{"formula": "Tl₂Si₂O₅", "sg": "Fm3̄, #202", "xc": "DFT-HSE06", "calculated lowest direct bandgap [eV]": 3.91, "calculated band gap with SOC [eV]": 3.82}
{"formula": "Be₂GeS₄", "sg": "I4̄, #82", "xc": "DFT-HSE06", "calculated lowest direct bandgap [eV]": 3.37, "ρ_calc [g/cm³]": 2.98, "energy relative to competing phases [meV atom⁻¹]": 58}
{"formula": "HgCd₂S₃", "sg": "I4̄m2, #119", "xc": "r²SCAN+rVV10", "magnetization M [Bohr magnetons per atom]": 0.00}
{"formula": "kesterite Ag₂ZnSnTe₄", "xc": "DFT-HSE06", "volume [Å³ per atom]": 32.4}